Computed values

Task: estimate the r²SCAN result for Mg2Pd10AlGa3 (Amm2).
Answer: mean Ga–neighbor distance (12 nearest neighbors) 2.692 Å